Calculated properties

La4O3N (Pm-3m, cubic) by DFT (r2SCAN) -> plasma frequency ωp 5.50 eV, square root of the mean-square Fermi velocity 7.37 ×10⁵ m/s, product of resistivity and mean free path 12.2 ×10⁻¹⁶ Ω m²